Simulation summary

HSE06 predicts that monoclinic MgF2 (magnesium fluoride) (space group P2/m) has a calculated band gap of 9.20 eV. Experimentally, MgF2 (P42/mnm) has a band gap of 12.0 eV.